Computed values

harmonic transition-state theory on optB88-vdW//rev-vdW-DF2 gives the decomposition of surface-bound HCHO to surface-bound CH$_2$ and O on Ru(0001) with 2.9 coadsorbed PF$_3$ per nm² (surface cell area 1.02 nm²) (remark: the same calculation in rev-vdW-DF2 missed its lab check on clean surfaces' barriers; any barrier to entering the layer is left out) a log10(reaction probability per collision from the gas) at 300 °C, site blocking by the layer ignored of -0.1. harmonic transition-state theory on RPBE//rev-vdW-DF2 predicts that the decomposition of surface-bound MoO$_2$F$_2$ to surface-bound MoO$_2$F and F on Mo(110) with 10.7 coadsorbed CO per nm² (surface cell area 1.12 nm²) (remark: the barrier may be too high, as the path starts above the reactants' lowest state; the layer rearranges into a higher form than its reference, and a lower one may exist; any barrier to entering the layer is left out; may be too fast, as any rise to the separated fragments isn't counted) has a log10(reaction probability per collision from the gas) at 300 °C, site blocking by the layer ignored of -22.7.